Computed values

ZrSiO4 (zirconium(IV) silicate) in I4_1/amd, hydrogen–vacancy complex (H_{i}–v_{O}), charge -2, C1 symmetry, atom: the defect's H, with 2 Zr, 1 Si and 1 O as neighbours by r2SCAN → highest local vibrational mode (LVM) frequency with only this atom allowed to move 1650 1/cm, middle principal Einstein frequency of the atom with the rest of the lattice held fixed 1024 1/cm, lowest principal Einstein frequency of the atom with the rest of the lattice held fixed 882 1/cm
wurtzite gallium mononitride in P6_3mc, zinc–silicon complex (Zn_{Ga}–Si_{Ga}), charge 0, C1 symmetry, atom: the defect's Si, with 4 N as neighbours by r2SCAN → highest local vibrational mode (LVM) frequency with only this atom allowed to move 567 1/cm, middle principal Einstein frequency of the atom with the rest of the lattice held fixed 530 1/cm, lowest principal Einstein frequency of the atom with the rest of the lattice held fixed 521 1/cm
BN in F-43m, C on B's site, charge +1, Td symmetry, atom: the defect's C, with 4 N as neighbours by PBEsol at r2SCAN's lattice → highest local vibrational mode (LVM) frequency with only this atom allowed to move 944 1/cm